First-principles data

| crystal | symmetry | system | functional | remark | result |
|---|---|---|---|---|---|
| pyrochlore yttrium zirconate | - | - | HSE06 | - | calculated bandgap energy 4.4 eV |
| Li₂CaMgAl₂N₄ | P2₁, #4 | - | DD-r2SCANH | - | DD-r²SCANH direct–fundamental gap difference Eg,dir − Eg 0.00 eV |
| BiGaO₄ | Cmmm, #65 | - | PBEsol-1/2 | - | PBEsol-1/2 lowest direct band gap minus fundamental band gap 0.00 eV |
| ScHfRe₃Al | R3m, #160 | - | r2SCAN | - | net magnetic moment μ 0.0 Bohr magnetons per atom |
| ThAu2InAl | Pnma | no spin | r2SCAN | - | ΔHf -0.6 eV per atom |
| HgTiO₃ (mercury titanate) | P2₁/c, #14 | - | r2SCAN | - | net magnetic moment μ 0.0 Bohr magnetons per atom |
| NaBiNiTeO₆ | P2₁, #4 | - | r2SCANh | - | calculated bandgap energy 3.8 eV |
| Li₂Al₂VO₅ | P1̄, #2 | - | r2SCAN | - | ΔHf -2.8 eV per atom |
| Hg10GeTcSe4S8 | P1 | - | r2SCAN+rVV10 | - | ΔHf -0.1 eV per atom |
| orthorhombic perovskite ScVO₃ | - | - | r2SCAN+U | - | bulk modulus B0 202 GPa |
| Co₂FeSi (0 1 0) | Cmcm, #63 | - | r2SCAN | - | surface energy γ 2.1 J m⁻² |
| Zr₄N₅H (1 3 0) | I4, #79 | - | PET-MAD, on structures that it relaxed and DFT didn't | on (130), with the saddle 0.66 eV below the gas | NH₃ dissociation barrier starting from the gas-phase molecule, with energies and relaxed structures from a machine-learned interatomic potential 0.00 eV |
| BaSr₂GeI₂ | C2/m, #12 | - | r2SCAN+rVV10 | - | theoretical density 4.39 g/cm³; ΔE vs. competing phases 17 meV/atom; cohesive energy of the solid 3.55 eV per atom |
| HgAl₂F₆ | Fd3̄m, #227 | - | r2SCAN+rVV10 | - | calculated bandgap energy 4.6 eV |
| MgHf₇S₁₂ | C2, #5 | non-spin-polarized | r2SCAN | - | theoretical density 6.88 g/cm³; cohesive energy of the solid 5.82 eV per atom; Fermi-level density of states 0.334 per eV per atom |
| Mg4Zn3O7 | I4/mmm | - | r2SCAN | - | largest principal effective mass of holes 10.06 m0; energy separation to the next band at the valence band maximum 0.03 eV; minimum energy spacing between the highest and second-highest valence bands near the band edge 0.02 eV; absolute VBM offset between spin channels 0.00 eV |